Simulation summary

mercuric chromate (HgCrO4) [Cmcm] / r²SCAN / ε_static (polaron model input): 10.4
NaMgP [P4/nmm] / r²SCAN / ε_static (polaron model input): 16.0
Bi2InO4Br [P4/mmm] / r²SCAN / ε_static (polaron model input): 20.8
NaBaP [P-62m] / r²SCAN+rVV10 / ε_static (polaron model input): 17.5
zinc-blende ZnSe [F-43m] / r²SCAN / ε_static (polaron model input): 9.5
LuBi2AuO4 [P4/mmm] / r²SCAN / ε_static (polaron model input): 32.7
HfSeS [P3m1] / r²SCAN / ε_static (polaron model input): 27.1
KSrP [Pnma] / r²SCAN / ε_static (polaron model input): 11.2
K2Sc2Se3S [R3m] / r²SCAN+rVV10 / ε_static (polaron model input): 13.1
ZnPtO3 [R-3] / r²SCAN / ε_static (polaron model input): 12.9